{"compound": "CoWGe", "space_group": "Pnma, no. 62", "method": "DFT (PBEsol)", "density of states N(E) averaged over approximately EF ± 0.4 eV [states/eV per atom]": 0.728}
{"compound": "La2Pt3AgSn4", "space_group": "P-4m2", "system": "Ge substituting for Sn (site 2 of 3), 1 in 16", "method": "r2SCAN+SOC", "density of states N(E) averaged over approximately EF ± 0.4 eV [states/eV per atom]": 0.429}
{"compound": "ZnCa", "space_group": "R-3m, no. 166", "system": "(11-20)-oriented surface, t_film = 6.5 Å", "method": "HSEsol", "computed bandgap energy [eV]": 0.00}
{"compound": "Y2PtGa2", "system": "(010) film, about 8 Å thick (on the ordered crystal's own axes), with Pb for the outermost Ga", "method": "DFT (r2SCAN)", "work function [eV]": 3.82}
{"compound": "GaAlCu4Y", "space_group": "I-4m2, no. 119", "method": "DFT (r2SCAN)", "R at 589 nm [%]": 52.99, "refractive index n (λ = 193 nm)": 1.067, "imaginary part of the refractive index at 193 nm": 1.993}
{"compound": "W2SSeTe2", "space_group": "P3m1", "system": "As substituting for S, 1 in 4", "method": "SOGGA", "remark": "doubtful: it includes the strain energy of another functional's geometry", "substitution energy [eV]": 1.54}
{"compound": "AgV2O6", "space_group": "P-1, no. 2", "system": "(100)-oriented surface, t_film = 10.4 Å", "method": "PBEsol+U", "largest local spin magnetic moment μ_spin [μB]": 0.396}
{"compound": "kesterite copper zinc silicon sulfide", "observed": "Cu2ZnSiS4 (orthorhombic wurtz-stannite, Pmn21): density 3.97 g/cm³ (calculated from X-ray cell)", "method": "hybrid DFT (HSE06)", "unit cell dimension a [Å]": 5.315, "unit cell dimension c [Å]": 10.38, "theoretical density [g/cm3]": 3.950, "nearest-neighbor distance averaged over all atoms [Å]": 2.215, "average nearest-neighbor distance around Cu (CN = 4) [Å]": 2.332}